| compound | system | method | remark | result |
|---|---|---|---|---|
| amorphous In-Zn oxide (In:Zn = 1:5) | Zn atom (bonded to 5 O; 3.96 Å from the defect) at an O vacancy (charge +2; the missing O was bonded to 4 Zn; nearest metals Zn at 1.9 Å, Zn at 2.0 Å, Zn at 2.1 Å, Zn at 2.9 Å and Zn at 3.3 Å) | HSE06 on r²SCAN geometries | such values missed their lab check; a learned potential made the glass | nuclear quadrupole coupling constant C_Q of ⁶⁷Zn 13.9 MHz |
| amorphous ternary oxide containing gallium and zinc in a mole ratio of 1 to 5 | Zn atom (bonded to 5 O at 1.99 to 2.25 Å), undefected host, quenched structure no. 3 | HSE06 on r²SCAN geometries | such values missed their lab check; a learned potential made the glass | nuclear quadrupole coupling constant C_Q of ⁶⁷Zn 25.3 MHz |
| amorphous oxide with a metal composition of In:Ga:Zn = 1:3:6 | Zn atom (bonded to 4 O; 2.48 Å from the defect) at interstitial H (charge -1; as H on metal; nearest metals Zn at 1.7 Å, Ga at 1.7 Å, Zn at 2.5 Å, Zn at 2.9 Å and Zn at 3.1 Å) | LAK on r²SCAN geometries | such values missed their lab check; a learned potential made the glass; usually not the lowest form at this charge | nuclear quadrupole coupling constant C_Q of ⁶⁷Zn 20.0 MHz |
| amorphous oxide with a metal composition of In:Ga:Zn = 5:1:6 | Zn atom (bonded to 4 O; 3.11 Å from the defect) at an O vacancy holding one H (charge +1; as H on metal; the missing O was bonded to 2 In and 1 Ga; nearest metals Ga at 1.8 Å, In at 2.5 Å, In at 2.5 Å, Zn at 3.2 Å and In at 3.6 Å) | LAK on r²SCAN geometries | such values missed their lab check; a learned potential made the glass | nuclear quadrupole coupling constant C_Q of ⁶⁷Zn 27.1 MHz |
| amorphous Ga-Zn oxide (Ga:Zn = 1:2) | Zn atom (neighbours O at 1.90, 1.96 and 2.00 Å; H at 1.67 Å; nearest metal Zn at 3.01 Å; 1.67 Å from the defect) at interstitial H (charge -1; as H on metal; nearest metals Zn at 1.7 Å, Zn at 1.8 Å, Zn at 2.7 Å, Zn at 3.0 Å and Zn at 3.3 Å) | r2SCAN | such values missed their lab check; a learned potential made the glass; usually not the lowest form at this charge; includes a lasting rearrangement of the glass | nuclear quadrupole coupling constant C_Q of ⁶⁷Zn -10.5 MHz; η (EFG) 0.81 |
| amorphous ternary oxide containing indium and zinc in a mole ratio of 1 to 2 | Zn atom (bonded to 5 O; 3.86 Å from the defect) at interstitial H (charge -1; as a hydroxyl; nearest metals Zn at 2.2 Å, In at 2.5 Å, Zn at 2.5 Å, Zn at 2.6 Å and Zn at 2.7 Å) | HSE06 on r²SCAN geometries | such values missed their lab check; a learned potential made the glass; it may ionize in a larger cell; metals trap two of the electrons, and in HSE06 such forms are almost never as stable as charge +1; includes a lasting rearrangement of the glass | nuclear quadrupole coupling constant C_Q of ⁶⁷Zn 7.8 MHz |
| amorphous In-Zn oxide (In:Zn = 2:1) | Zn atom (bonded to 5 O at 2.02 to 2.37 Å), defect-free, quenched sample 7 | HSE06 on r²SCAN geometries | such values missed their lab check; a learned potential made the glass | nuclear quadrupole coupling constant C_Q of ⁶⁷Zn 14.2 MHz |
| amorphous ternary oxide containing indium and zinc in a mole ratio of 1 to 3 | Zn atom (bonded to 4 O at 1.98 to 2.04 Å), undefected host, quenched structure no. 5 | r2SCAN | such values missed their lab check; a learned potential made the glass; the sign means little, as η is near 1 | nuclear quadrupole coupling constant C_Q of ⁶⁷Zn -15.2 MHz; η (EFG) 0.92 |